Calculated properties

- C15 Cr2Ti: r2SCAN enthalpy of formation 0.08 eV/atom